DFT results

HSE06+D3 gives GeO3Sn [P21/c, No. 14] a calculated minimum direct band gap of 2.36 eV, a crystal density of 6.41 g cm⁻³ and an E_hull (compound itself excluded from the hull) of 64 meV per atom.
VASP (HSE06 single points, Freysoldt) predicts that polar HfO2 with an O3c vacancy next to Sn (Δμ(O) = −2 eV) (remark: Fermi level 2 eV below the conduction edge) has a formation energy (E_form) of 2.64 eV.